Computed values

Within PET-OMAD-S (machine-learned potential), Sc2Te3 (C2/c) (at p = 2 GPa) is found to have a lowest zone-centre optic mode frequency (negative when imaginary) of 39.03 cm⁻¹.
Within r2SCAN, TiSi4C5 (I-4) (+2.4% biaxial strain in the (001) plane) is found to have a lowest zone-centre optic mode frequency (negative when imaginary) of 296.2 cm⁻¹, an average ε∞ of 8.899, a n_avg (long-wavelength limit, mean over directions) of 2.983 and a birefringence Δn (ne − no) of -0.043.
Within WC, Sr2TeCl2 (P-3m1) is found to have a lowest zone-centre optic mode frequency (negative when imaginary) of 81.27 cm⁻¹.
Within MACE-MPA-0 (machine-learned potential), Ag2ZnGa2 (P-3m1) is found to have a lowest zone-centre optic mode frequency (negative when imaginary) of 47.32 cm⁻¹.
C54 RuAl2 ((100) biaxial strain, ε = +1%) was studied in rev-vdW-DF2, where its lowest zone-centre optic mode frequency (negative when imaginary) equals 127.5 cm⁻¹.
TiNb2Mn3 (P4/mmm) (+1% uniaxial strain along [100]) was studied in r2SCAN, where its lowest zone-centre optic mode frequency (negative when imaginary) equals 98.02 cm⁻¹.
Within HSE06, ZrV4W (F-43m) (at 9 GPa) is found to have a lowest zone-centre optic mode frequency (negative when imaginary) of 169.3 cm⁻¹.
Within r2SCAN, ordered Mg0.5Zn1.5Ag (P6/mmm) is found to have a lowest zone-centre optic mode frequency (negative when imaginary) of 18.04 cm⁻¹.
Within PBEsol, SbTeS (C2/m) is found to have a lowest zone-centre optic mode frequency (negative when imaginary) of 39.02 cm⁻¹.
GaB2As3 (I-4m2) was studied in r2SCAN, where its lowest zone-centre optic mode frequency (negative when imaginary) equals 103.5 cm⁻¹, its isotropic average of the lattice thermal conductivity tensor at room temperature equals 64.26 W m-1 K-1, its lattice thermal conductivity κ⊥ (normal to c) at room temperature equals 76.76 W m-1 K-1 and its Tr(κL)/3 at room temperature with zero isotopic mass variance equals 67.49 W m-1 K-1.
Within r2SCAN, KAgZrF6 (P312) (at p = 10 GPa) is found to have a lowest zone-centre optic mode frequency (negative when imaginary) of -126.3 cm⁻¹, an average ε∞ of 2.391, a n_avg (long-wavelength limit, mean over directions) of 1.546 and a birefringence Δn (ne − no) of -0.077.
Mg2NiZn (Fm-3m) was studied in HSE06, where its lowest zone-centre optic mode frequency (negative when imaginary) equals 92.97 cm⁻¹.
Within HSE06, In4PSb3 (P3m1) is found to have a lowest zone-centre optic mode frequency (negative when imaginary) of 30.77 cm⁻¹.
Within r2SCAN, Rh2CdIn3 (Fmmm) is found to have a lowest zone-centre optic mode frequency (negative when imaginary) of 33.17 cm⁻¹.
Within HISS, Zn3V2O8 (P-1) is found to have a lowest zone-centre optic mode frequency (negative when imaginary) of 72.60 cm⁻¹.
Within PBEsol, NaBO2 (Cmc21) (-3% uniaxial strain parallel to [010]) is found to have a lowest zone-centre optic mode frequency (negative when imaginary) of 54.69 cm⁻¹.